Simulation summary

Ba-Ca-Mg-Pd compound BaCaMg2Pd (P4/mmm, tetragonal) | DFT-r2SCAN | ε_1 at 633 nm: -2.4 | imaginary permittivity ε″ at 633 nm: 13
manganese zirconium tantalum oxide (MnZrTaO6) (P42nm, tetragonal) | r2SCAN+U | electron effective mass in the ab plane: 32 mₑ | electron effective mass along c: 34 mₑ
Y-Ni compound Y2Ni (Pnma, orthorhombic) | DFT-r2SCAN | atomic volume: 23.6 Å^3/atom
SrCa2LaTe4 (P2/m) | r2SCAN+rVV10 | stiffness coefficient c46: 14.6 GPa
α-Sr2Cu(BO3)2 | DFT-r2SCAN | Cu quadrupolar coupling constant C_Q (absolute value): 16.8 MHz | highest ν_NQR(Cu): 8.64 MHz | EFG V_zz (B): 2.73 ×10²¹ V/m² | η of the EFG at B: 0.21 | B quadrupolar coupling constant C_Q (absolute value): 2.68 MHz | highest ν_NQR(B): 1.35 MHz
magnesium aluminum germanide (Mg16Al12Ge) (R3m, rhombohedral) | DFT-r2SCAN | Al 3p partial density of states at the Fermi level per eV per Al atom: 0.31 | Ge 4s partial density of states at the Fermi level per eV per Ge atom: 0.067 | Ge 4p partial density of states at the Fermi level per eV per Ge atom: 0.47
Hf-Zr-Fe-Bi compound Hf3Zr3FeBi2 (P-62m, hexagonal) | DFT-r2SCAN | Fe spin moment magnitude (with SOC): 1.91 Bohr magnetons
cesium copper manganese bromide (Cs3Cu2MnBr8) (P-3m1, trigonal) | r2SCAN+U+rVV10 | electron occupation of the 5p subshell per cesium atom: 6.0 | cesium 5p band centre (filled states only, Fermi level at zero): -7.68 eV | electron occupation of the 3d subshell per copper atom: 9.6 | copper 3d band centre (filled states only, Fermi level at zero): -1.49 eV | electron occupation of the 3d subshell per manganese atom: 5.2 | manganese 3d band centre (filled states only, Fermi level at zero): -4.28 eV
terbium iridium germanide (TbIrGe) (Pnma, orthorhombic) | DFT-r2SCAN | N(E_F): 0.34 per eV per atom
actinium zinc plutonium oxide (AcZnPuO6) (P312, trigonal) | DFT-r2SCAN | electron density-of-states effective mass: 4.6 mₑ | N_C (300 K): 2.5e+20 cm⁻³ | ΔE to next CB (same spin): 0.11 eV | energy separation to the opposite-spin conduction band minimum: 0.17 eV | hole effective mass: 2.6 mₑ | density of states effective mass of holes: 4.4 mₑ
sodium magnesium cobalt hydride (NaMgCoH6) (F-43m, cubic) | r2SCAN with spin–orbit coupling | spin splitting ΔE_VB: 0.00 meV | energy separation of the spin-split conduction bands: 0.00 meV
lanthanum platinum tin antimonide (La2Pt4Sn3Sb) (P-4m2, tetragonal) | DFT-r2SCAN | first-neighbor distance r(Pt–Sn): 2.62 Å | first-neighbor distance r(Pt–Sb): 2.67 Å | first-neighbor distance r(La–Pt): 3.43 Å
BiGaSbO6 (P-31c, trigonal) | DFT-r2SCAN | mean net atomic charge of Bi from Bader analysis: 2.30 e | mean net atomic charge of Ga from Bader analysis: 2.02 e | mean net atomic charge of Sb from Bader analysis: 3.06 e | mean net atomic charge of O from Bader analysis: -1.23 e
AcWO4Br (C2/m, monoclinic) | DFT-r2SCAN | mean Bader basin volume V_Bader of Ac: 22.5 Å³ | mean Bader basin volume V_Bader of W: 11.8 Å³ | mean Bader basin volume V_Bader of O: 18.2 Å³ | mean Bader basin volume V_Bader of Br: 40.3 Å³
C8H8N2Na2O14U (P-1, triclinic) | DFT-HSE06 | calculated smallest direct gap: 3.65 eV | calculated E_g (with SOC): 3.55 eV
strontium lanthanum bismuth oxide (Sr2LaBiO6) (R-3, rhombohedral) | DFT-r2SCAN | mean net atomic charge of Sr from Bader analysis: 1.62 e | mean net atomic charge of La from Bader analysis: 2.12 e | mean net atomic charge of Bi from Bader analysis: 2.58 e | mean net atomic charge of O from Bader analysis: -1.32 e